fourth transition state in the aqueous cleavage of the Si-N bond of Si(OH)2F-NHSiH3 (a cluster model of silicon nitride) by OH⁻, 3 further explicit waters, etchant at 1 mol/L, associative path; at this point: Si-N breaks / ωB97M-V/SMD//B3LYP-D4 / Si(central)–N(leaving) Wiberg index: 0.22 / intrinsic atomic orbital (IAO) charge on the Si center: 1.88 e / partial charge on the leaving nitrogen from intrinsic atomic orbital analysis: -0.97 e
1st intermediate of Si-N cleavage by aq. HF$_{2}$⁻ (Si(CH$_{3}$)(NH$_{2}$)$_{2}$-NHSiH$_{3}$, cluster model for SiCN), 3 further explicit waters, etchant at 1 mol/L, associative path; at this point: adduct / ωB97M-V/SMD//B3LYP-D4 / Si(central)–N(leaving) Wiberg index: 0.76 / intrinsic atomic orbital (IAO) charge on the Si center: 1.71 e / partial charge on the leaving nitrogen from intrinsic atomic orbital analysis: -1.18 e / Wiberg bond index (WBI) for the new Si-F bond: 0.45
first intermediate formed when HF$_{2}$⁻ cleaves the Si-N bond of Si(NH$_{2}$)$_{2}$(OH)-NH$_{2}$ (a silicon nitride model cluster) in water, 3 further explicit waters, etchant at 1 mol/L, associative path; at this point: adduct / ωB97M-V/SMD//B3LYP-D4 / Si(central)–N(leaving) Wiberg index: 0.75 / intrinsic atomic orbital (IAO) charge on the Si center: 1.82 e / partial charge on the leaving nitrogen from intrinsic atomic orbital analysis: -1.02 e / Wiberg bond index (WBI) for the new Si-F bond: 0.48
first transition state of the Si-N bond-breaking wet-etch reaction between aqueous H$_{3}$PO$_{4}$ and Si(OH)$_{3}$-NH$_{2}$ (SiN_x cluster model), 3 further explicit waters, etchant at 1 mol/L, associative path; at this point: Si-O forms / ωB97M-V/SMD//B3LYP-D4 / Si(central)–N(leaving) Wiberg index: 0.54 / intrinsic atomic orbital (IAO) charge on the Si center: 1.92 e / partial charge on the leaving nitrogen from intrinsic atomic orbital analysis: -0.79 e / Wiberg bond index (WBI) for the incipient Si–O bond: 0.07
silicon nitride cluster model Si(NH$_{2}$)F$_{2}$-N(SiH$_{3}$)$_{2}$ in the second intermediate state of its Si–N bond-breaking reaction with HF in water, 3 further explicit waters, etchant at 1 mol/L, associative path; at this point: adduct / ωB97M-V/SMD//B3LYP-D4 / Si(central)–N(leaving) Wiberg index: 0.63 / intrinsic atomic orbital (IAO) charge on the Si center: 1.89 e / partial charge on the leaving nitrogen from intrinsic atomic orbital analysis: -1.33 e / Wiberg bond index (WBI) for the new Si-O bond: 0.39
second transition state in the aqueous cleavage of the Si-N bond of SiF3-NHSiH3 (a cluster model of silicon nitride) by water (helped by ethylenediamine), 3 further explicit waters, etchant at 1 mol/L, associative path; at this point: 2 H transfers / ωB97M-V/SMD//B3LYP-D4 / Si(central)–N(leaving) Wiberg index: 0.77 / intrinsic atomic orbital (IAO) charge on the Si center: 1.97 e / partial charge on the leaving nitrogen from intrinsic atomic orbital analysis: -1.19 e
third intermediate in the aqueous cleavage of the Si-N bond of SiF3-NHSiH3 (a cluster model of silicon nitride) by water, 3 further explicit waters, in pure water, associative path; at this point: adduct / ωB97M-V/SMD//B3LYP-D4 / Si(central)–N(leaving) Wiberg index: 0.43 / intrinsic atomic orbital (IAO) charge on the Si center: 2.01 e / partial charge on the leaving nitrogen from intrinsic atomic orbital analysis: -0.94 e / Wiberg bond index (WBI) for the new Si-O bond: 0.75
second transition state in the aqueous cleavage of the Si-N bond of Si(NHSiH3)2(OH)-NHSiH3 (a cluster model of silicon nitride) by water (helped by ethylenediamine), 3 further explicit waters, etchant at 1 mol/L, associative path; at this point: H transfer / ωB97M-V/SMD//B3LYP-D4 / Si(central)–N(leaving) Wiberg index: 0.74 / intrinsic atomic orbital (IAO) charge on the Si center: 1.72 e / partial charge on the leaving nitrogen from intrinsic atomic orbital analysis: -1.17 e
first intermediate in the aqueous cleavage of the Si-N bond of Si(NH2)2-NH in the ring Si(NH2)2NH(SiH2NH)2 (a cluster model of silicon nitride) by water (helped by H3PO4), 3 further explicit waters, etchant at 1 mol/L, associative path; at this point: adduct / ωB97M-V/SMD//B3LYP-D4 / Si(central)–N(leaving) Wiberg index: 0.78 / intrinsic atomic orbital (IAO) charge on the Si center: 1.72 e / partial charge on the leaving nitrogen from intrinsic atomic orbital analysis: -1.19 e / Wiberg bond index (WBI) for the new Si-O bond: 0.34
TS1 of Si(OH)$_{3}$-NHCH$_{3}$ + H2O (Si–N scission, H$_{3}$PO$_{4}$-assisted, aqueous, SiCN cluster model), 3 further explicit waters, etchant at 1 mol/L, associative path; at this point: Si-O forms / ωB97M-V/SMD//B3LYP-D4 / Si(central)–N(leaving) Wiberg index: 0.49 / intrinsic atomic orbital (IAO) charge on the Si center: 1.88 e / partial charge on the leaving nitrogen from intrinsic atomic orbital analysis: -0.63 e / Wiberg bond index (WBI) for the incipient Si–O bond: 0.21
the intermediate in the aqueous cleavage of the Si-N bond of Si(OH)3-NH2 (a cluster model of silicon nitride) by HCl, 3 further explicit waters, etchant at 1 mol/L, its parts already together, associative path; at this point: adduct / ωB97M-V/SMD//B3LYP-D4 / Si(central)–N(leaving) Wiberg index: 0.49 / intrinsic atomic orbital (IAO) charge on the Si center: 1.79 e / partial charge on the leaving nitrogen from intrinsic atomic orbital analysis: -0.78 e / Wiberg bond index (WBI) for the new Si-Cl bond: 0.47
fifth intermediate in the aqueous cleavage of the Si-N bond of Si(NH2)F2-NHSiH3 (a cluster model of silicon nitride) by water (helped by H3PO4), 3 further explicit waters, etchant at 1 mol/L, associative path; at this point: adduct / ωB97M-V/SMD//B3LYP-D4 / Si(central)–N(leaving) Wiberg index: 0.50 / intrinsic atomic orbital (IAO) charge on the Si center: 1.95 e / partial charge on the leaving nitrogen from intrinsic atomic orbital analysis: -0.94 e / Wiberg bond index (WBI) for the new Si-O bond: 0.79